Calculations on decomposition of adsorbed CHNH2 to adsorbed NH2 and adsorbed CH on Al/Sc-terminated Al3Sc(111) with harmonic transition-state theory on rev-vdW-DF2 (remark: this method missed its lab check on barriers) yield a log10 of the forward rate constant in s⁻¹ (200 °C) of 3.0, a log10 of the forward rate constant in s⁻¹ (300 °C) of 5.0, a log10 of the forward rate constant in s⁻¹ (400 °C) of 6.3 and a log10 of the backward rate constant in s⁻¹ (300 °C, per site at unit coverages) of 0.4.
With RPA@PBEsol//r2SCAN+rVV10, we obtain for the reaction HBr(g) → HBr(surface, split or whole) on initially bare InP(110), after adsorbing 6.1 HBr per nm² (1.47 nm² cell) (remark: r2SCAN+rVV10 missed its lab check on metals; a rebuilt layer, which a real surface needn't reach) a mean reaction energy (from zero up to this coverage) of -1.33 eV.
Calculations on AlH(CH3)2 + HCl → Al(CH3)2Cl + H2 (gas-phase protonolysis) with ωB97X-D3(BJ) yield a Al-H distance (reacting bond in the first reactant) of 1.59 Å, a Al-H Mayer bond order (reacting bond in the first reactant) of 0.94, a Hirshfeld charge on the Al in the first reactant of 0.55 e, a H-Cl distance (reacting bond in the second reactant) of 1.28 Å and a H-Cl Mayer bond order (reacting bond in the second reactant) of 0.99.
Calculations on an O atom (bonded to 1 In and 2 Ga; 3.07 Å from the defect) at interstitial H (charge -1; as a hydroxyl; nearest metals Ga at 2.4 Å, In at 2.7 Å, In at 2.8 Å, Ga at 3.1 Å and Zn at 3.4 Å) in amorphous 1:3:2 indium-gallium-zinc oxide with DFT (r2SCAN) (remark: such values missed their lab check; a learned potential made the glass; metals trap two of the electrons, and in HSE06 such forms are almost never as stable as charge +1) yield a quadrupole coupling C_Q of ¹⁷O of 5.47 MHz and a field-gradient asymmetry η of 0.28.
With ωB97M-V/SMD//B3LYP-D4, we obtain for the first transition state in the aqueous cleavage of the Si-O bond of Si(OH)3-OGe(OH)3 (a cluster model of SiGe's oxide) by HF with H3O⁺ (3 further explicit waters, etchant at 1 mol/L, its parts already together, associative path; at this point: Si-F forms and H transfer) a Si-O Wiberg bond order (bond to the leaving group) of 0.70, an intrinsic atomic orbital charge on the central Si of 1.92 e, an intrinsic atomic orbital charge on the leaving O of -0.97 e and a Si-F Wiberg bond order (forming bond) of 0.27.
Calculations on lanthanum replacing zirconium in HfZrO4 (Pc) (polar orthorhombic phase, Hf and Zr in alternate (001) planes, charge +1, spin 1, about C1 symmetry, nucleus: O with 1 O at 2.08 Å, 1 Hf at 2.09 Å, 1 Zr at 2.13 Å and 1 La at 2.31 Å, 5.24 Å from the atom with the most spin) with DD-PBE0 on HSE06 geometries (remark: a lower, rearranged state exists; the defect's images may have set the spin's place) yield an isotropic ¹⁷O hyperfine coupling a of -27.3 MHz, an axial ¹⁷O hyperfine coupling b (A∥ = a + 2b) of -42.9 MHz, a quadrupole coupling eQVzz/h of ¹⁷O of -8.82 MHz and a net spin on the atom (in its Voronoi cell) of 0.523 electrons.
With a collision-limit estimate on ωB97M(2)//PBE0-D3(BJ), we obtain for the gas-phase reaction WCp2H2 → WCp2H + H (remark: not checked against measurements) a log10 of an upper bound on the high-pressure rate constant in s⁻¹ (200 °C) of -18.0, a log10 of an upper bound on the high-pressure rate constant in s⁻¹ (300 °C) of -11.9 and a log10 of an upper bound on the high-pressure rate constant in s⁻¹ (400 °C) of -7.6.
With DD-r2SCAN, we obtain for a pair made of boron replacing silicon and boron replacing silicon in beta-Si3N4 (in its lowest form at each charge) (remark: not checked against measurements) a relaxation volume (charge -1, Fermi level at the valence band top) of -12.9 Å³ and a relaxation volume (charge -1, Fermi level at the conduction band bottom) of -15.1 Å³.